[r²SCAN ΔSCF] low-density a-InGaZnO₄ (ρ = 5.53 g/cm³), O atom (neighbours Ga at 1.80 Å (which has 4 O), Zn at 1.95 Å (4 O), In at 2.08 Å (3 O); 1.72 Å from the defect) at an O vacancy (charge 0; the missing O was bonded to 3 In and 1 Ga; nearest metals In at 2.2 Å, Ga at 2.2 Å, In at 2.4 Å, In at 2.8 Å and In at 3.0 Å) (remark: not checked against measurements; a learned potential made the glass): core-electron binding energy shift ΔCEBE of O 1s from the O mean in the defect-free film = 0.54 eV